Computed values

At the r2SCAN meta-GGA level, Ca3Zn3Ga8 (Immm, #71) shows a volume of 19 Å³/atom.
According to r2SCAN meta-GGA, RhPt2 (Cmcm, #63) has a volume of 15 Å³/atom.
According to r2SCAN meta-GGA, Ti4SnC2Bi (P-6m2, #187) has a volume of 15 Å³/atom.
According to r2SCAN+rVV10, Rb4NaCe3Se8 (R-3m, #166) has a volume of 32 Å³/atom.
According to r2SCAN+rVV10, Ba7PS5 (Cmcm, #63) has a volume of 34 Å³/atom.
At the r2SCAN meta-GGA level, CuAsF6 (C2/m) shows a volume of 14 Å³/atom.
At the r2SCAN+rVV10 level, C19H24N4O2 (P1, #1) shows a volume of 9 Å³/atom.
According to r2SCAN+rVV10, Sr3AsI3 (P2_1/m, #11) has a volume of 39 Å³/atom.